First-principles data

crystal, symmetry, system, method, remark, result
TaVNi6, Cmmm, +3% uniaxial strain along [100], r²SCAN+SOC, -, DOS within ~0.2 eV of EF 0.528 states/eV per atom
CoCrO3 (cobalt chromium oxide), #148, -, DFT (r2SCAN), "doubtful: the run may have ended in a false, metastable or unconverged electronic or spin state", frequency of the lowest Γ-point optical mode (negative values denote imaginary frequencies) -867.2 cm^-1
MgCd2P2 (magnesium cadmium phosphide), #164, -, hybrid DFT (HSE06), -, calculated lowest direct band-gap energy E_dir 1.241 eV
TiPtPd2 intermetallic, #63, at the lattice parameters of TiPtNi2, LAK, -, DOS within ~0.2 eV of EF 0.286 states/eV per atom
LaTeF, #194, -, PBEsol+SOC, -, electron band mass 0.25 m₀
Au2HgPbTe4, I-42m, -, MACE-MPA-0 (machine-learned potential), -, c44 7.77 GPa; Poisson's ratio (Voigt–Reuss–Hill average) 0.408; longitudinal sound speed in the polycrystalline material 2.370 km/s; aggregate shear-wave velocity VS 0.933 km/s; Debye temperature from elastic wave velocities 95.59 K
V2Al2Zn, P-1, -, PBEsol+DMFT, -, largest persistent d-electron local moment in the paramagnet 0.396 μB; largest instantaneous d-shell moment m_inst 1.962 μB; quasiparticle mass renormalization 1.381
Mg2ZrO4 (magnesium zirconium oxide), #12, -, PET-OMAD-S (machine-learned potential), -, K0 133 GPa
Mo2Ru3Ag2Rh intermetallic, #38, -, hybrid DFT (HSE06), -, formation enthalpy 0.31 eV per atom
Li4ZrS4 (lithium zirconium sulfide), #121, -, hybrid DFT (HSE06), -, unit cell dimension a 6.007 Å; unit-cell parameter c 10.99 Å; density 2.071 g/cm3; avg. NN distance rNN 2.437 Å
MgRu2Al3 intermetallic, #123, -, PET-OMAD-S (machine-learned potential), -, VRH shear modulus G 84.66 GPa; polycrystalline Young's modulus (Hill) 208.7 GPa; c11 248.9 GPa; c12 92.05 GPa; c13 88.79 GPa; c33 160.2 GPa
SrCaO2, P4/mmm, at 2 GPa, HSE06+BSE, -, BSE refractive index at 589 nm 2.041
Rb2NaP, P63/mmc, -, DFT (PBEsol), without LO-TO splitting, ω_max(Γ) 172 cm^-1
Sc3Bi2Te (scandium bismuth telluride), #12, -, hybrid DFT (HSE06), -, DOS within ~0.4 eV of EF 0.378 states/eV per atom
AlBN2, #115, -, TASK, -, calculated lowest direct band-gap energy E_dir 4.233 eV
TaTiGe2Si2, Amm2, -, PET-MAD-S 1.6 (machine-learned potential), without LO-TO splitting, ω_max(Γ) 298 cm^-1